Simulation summary

CuPd (No. 59) | HSE06 hybrid DFT | B$_0$ 149 GPa
Sn$_3$MnSr (No. 221) | r2SCAN meta-GGA (remark: not the ground state) | B$_0$ 42 GPa
Mg5Cd3 (Cmmm) | MACE-MPA-0 (machine-learned potential) | B$_0$ 36 GPa
NbCuAl (Imma) | DFT (PBEsol) | B$_0$ 171 GPa
W$_2$Ta$_3$CN$_4$ (No. 156), at the lattice parameters of Ta$_3$Zr$_2$CN$_4$ | DFT (PBEsol) | B$_0$ 266 GPa
Au2Ag6P (Immm) | PET-OMAD-S (machine-learned potential) | B$_0$ 122 GPa
Fe$_3$CoMn$_2$ (No. 65) | MEAM (force field) | B$_0$ 174 GPa
AlPTe$_2$Se$_2$ (No. 1) | MACE-MPA-0 (machine-learned potential) | B$_0$ 18 GPa
AlIn$_3$YN$_5$ (No. 44), at the lattice parameters of ScIn$_3$AlN$_5$ | HSE06 hybrid DFT | B$_0$ 179 GPa
AuNi$_6$Pt (No. 123) | PET-OMat-S (machine-learned potential) | B$_0$ 198 GPa
Ca2LaAg2Ga7 (R-3m) | SevenNet-0 (machine-learned potential) | B$_0$ 59 GPa
SnNi$_5$Mg (No. 123) | rVV10 | B$_0$ 125 GPa